At the PBEsol ΔSCF on r²SCAN+rVV10 geometries level, a surface Ti atom (bonded to 8 Si, and to O of the adsorbate; level with the adsorbate-free surface's top heavy atom) beside intact adsorbed H2O2 on bare C54-TiSi2(001) (coverage 0.64 per nm²) (remark: its lab check passed, but had no case like this; the thin slab distorts; the surface is metastable, as it has a lower form; its calibration, in a metal, may not carry over; at best metastable, as a reacted form is lower) shows a core-level Ti 2p3/2 binding energy (from the Fermi level, calibrated to one measured line) of 453.93 eV.
According to RPBE ΔSCF on r²SCAN+rVV10 geometries, a surface Ti atom (bonded to 2 O and 3 N, and to O of the adsorbate; 1.1 Å below the adsorbate-free surface's top heavy atom; one of 3 alike) beside reacted OH (split into O (on Ti) and H2O (with OH from the slab, with no bond to the surface)) on (111) surface of TiN with a full oxygen overlayer where the next nitrogen layer would lie and hydrogen on every third oxygen atom (adsorbed at an areal density of 1.08/nm²) (remark: its lab check passed, but had no case like this; an idealized termination; its calibration, in a metal, may not carry over; other products may be lower) has a core-level Ti 2p3/2 binding energy (from the Fermi level, calibrated to one measured line) of 455.32 eV.
According to PBEsol ΔSCF on r²SCAN+rVV10 geometries, a surface Ti atom (bonded to 4 O, and to 2 F of the adsorbate; 1.6 Å below the adsorbate-free surface's top heavy atom; one of 2 alike) beside reacted MoF6 (split into F5MoO (with O from the slab, on Ti) and F (on Ti)) on hydroxylated anatase TiO2 (001) facet with 4.7 singly coordinated OH groups per nm² (adsorbed at an areal density of 0.78/nm²) (remark: its lab check passed, but had no case like this; the real surface's full reconstruction is left out; its calibration, in a metal, may not carry over; other products may be lower; less sure for a transition metal in a compound) has a core-level Ti 2p3/2 binding energy (from the vacuum level of the adsorbate-free surface, calibrated to one measured line) of 463.25 eV.
According to PBEsol ΔSCF on r²SCAN geometries, a Ti atom (bonded to 3 N at 2.02 to 2.10 Å and 2 O at 2.12 to 2.27 Å; in the electrode's outer plane that the polarization points away from) in a stack of orthorhombic Hf0.5Zr0.5O2 sandwiched between two TiN(111) electrodes (remark: atoms' shifts narrowly missed their lab check; one small model of the interface; the stack's own moments are left out) has a core-level Ti 2p3/2 binding energy (from the Fermi level, calibrated to one measured line) of 455.18 eV, a core-level Ti 2p binding-energy shift (relative to the mean line inside the electrode) of -0.39 eV, an initial-state part of the Ti 2p shift (relative to the mean line inside the electrode) of -0.32 eV and a final-state (screening) part of the Ti 2p shift (relative to the mean line inside the electrode) of -0.07 eV.
According to r²SCAN ΔSCF, a Ti atom (bonded to 5 N at 2.05 to 2.16 Å and 1 Cl at 2.43 Å; bonded to the added Cl; in the electrode's outer plane) at interstitial Cl (2.3 Å into the amorphous HfO2 from the electrode's outer plane) in a stack of TiN(001)/a-HfO2/TiN(001) stack with 5.2 extra O atoms per nm² (remark: atoms' shifts narrowly missed their lab check; one small model of the interface; the stack has a lower, rebuilt form; includes a wider rearrangement of the stack) has a core-level Ti 2p3/2 binding energy (from the Fermi level, calibrated to one measured line) of 455.73 eV and a core-level Ti 2p binding-energy shift (relative to the mean line inside the electrode without the defect) of 0.67 eV.